a 6-atom magnesium cluster on the bare (0001) face of β-Si3N4 (lowest-lying isomer found, unreacted with the support) was studied in PBEsol (remark: the same calculation in r2SCAN+rVV10 missed its lab check; the surface is metastable, as it has a lower form; the flat form isn't level), where its E_form per atom (vs. bulk metal) equals -1.22 eV, its Eb/n relative to isolated gas-phase atoms (positive = bound) equals 2.94 eV, its dissociation energy into adsorbed 4-atom and 2-atom clusters equals -1.45 eV and its dissociation energy into adsorbed 3-atom and 3-atom clusters equals -1.30 eV.